With PBEsol (partly with r2SCAN force constants), we obtain for MgO (Fm-3m) a phonon f_max of 20.7 THz, a speed of sound of the slow TA branch averaged over all directions of 5.58 km s⁻¹, an angle-averaged fast transverse acoustic (FTA) wave speed of 6.19 km s⁻¹ and a directionally averaged longitudinal sound velocity of 9.62 km s⁻¹.
With PBEsol (partly with r2SCAN force constants), we obtain for wurtzite ZnO (P63mc) a phonon f_max of 16.5 THz and a directionally averaged longitudinal sound velocity of 5.96 km s⁻¹.
With r2SCAN, we obtain for c-Si a phonon f_max of 15.5 THz, a speed of sound of the slow TA branch averaged over all directions of 5.03 km s⁻¹, an angle-averaged fast transverse acoustic (FTA) wave speed of 5.58 km s⁻¹ and a directionally averaged longitudinal sound velocity of 9.05 km s⁻¹.
With PBEsol (partly with r2SCAN force constants), we obtain for cubic AlSb a phonon f_max of 10.1 THz, a speed of sound of the slow TA branch averaged over all directions of 2.41 km s⁻¹, an angle-averaged fast transverse acoustic (FTA) wave speed of 2.78 km s⁻¹ and a directionally averaged longitudinal sound velocity of 4.69 km s⁻¹.
With r2SCAN, we obtain for bixbyite In2O3 a phonon f_max of 18.7 THz, a speed of sound of the slow TA branch averaged over all directions of 2.95 km s⁻¹, an angle-averaged fast transverse acoustic (FTA) wave speed of 3.02 km s⁻¹ and a directionally averaged longitudinal sound velocity of 6.02 km s⁻¹.
Calculations on cubic GaAs with PBEsol (partly with r2SCAN force constants) yield a phonon f_max of 8.51 THz, a speed of sound of the slow TA branch averaged over all directions of 2.64 km s⁻¹, an angle-averaged fast transverse acoustic (FTA) wave speed of 3.01 km s⁻¹ and a directionally averaged longitudinal sound velocity of 4.92 km s⁻¹.
Calculations on β-Si3N4 (P63/m) with r2SCAN yield a phonon f_max of 34.2 THz, a speed of sound of the slow TA branch averaged over all directions of 6.10 km s⁻¹, an angle-averaged fast transverse acoustic (FTA) wave speed of 6.98 km s⁻¹ and a directionally averaged longitudinal sound velocity of 11.5 km s⁻¹.
With PBEsol (partly with r2SCAN force constants), we obtain for zinc-blende AlP (F-43m) a phonon f_max of 14.6 THz, a speed of sound of the slow TA branch averaged over all directions of 4.13 km s⁻¹, an angle-averaged fast transverse acoustic (FTA) wave speed of 4.84 km s⁻¹ and a directionally averaged longitudinal sound velocity of 8.00 km s⁻¹.